Computed values

Q: What does r²SCAN give for Sc2MgPt3 (P4/mmm)?
A: The mean Bader charge (Sc) is 1.69 e, the mean Bader charge (Mg) is 1.62 e and the mean Bader charge (Pt) is -1.67 e.